First-principles data

| crystal | system | theory | remark | difference of the Nb 3d binding energy from that of gaseous NbF5 (the solid's counted from the Fermi level, and the gas's from the vacuum level) [eV] |
|---|---|---|---|---|
| TiN(001)/m-HfO₂(010)/TiN(001) stack with 3.7 extra O atoms per nm² | added Nb atom (bonded to 6 O at 1.80 to 2.21 Å; 2.9 Å into the monoclinic HfO2(010) from the electrode's outer plane) at Nb on Hf's site (2.9 Å into the monoclinic HfO2(010) from the electrode's outer plane) in a stack | LAK ΔSCF on r2SCAN geometries | atoms' shifts narrowly missed their lab check; one small model of the interface; a final state screened by an electron from the metal, up to 1 eV under the poorly screened one; the oxide's binding energies are probably too high | -11.23 |
| amorphous Al₂O₃ sandwiched between Mo(110) electrodes with 6.2 additional O atoms/nm² | added Nb atom (bonded to 5 O at 2.02 to 2.15 Å and 1 Mo at 3.13 Å; 2.1 Å into the amorphous Al2O3 from the electrode's outer plane) at Nb on Al's site (2.1 Å into the amorphous Al2O3 from the electrode's outer plane) in a stack | r2SCAN ΔSCF | atoms' shifts narrowly missed their lab check; one small model of the interface; the stack has a lower, rebuilt form; a final state screened by an electron from the metal, up to 1 eV under the poorly screened one; the oxide's binding energies are probably too high | -12.87 |